Computed values

r2SCAN+U gives triclinic Cr3F7 in No. 2 a V/N of 13.6 Å^3/atom.

DFT-HSE06 gives tetragonal RbNaPdH2 in No. 129 a V/N of 19.6 Å^3/atom.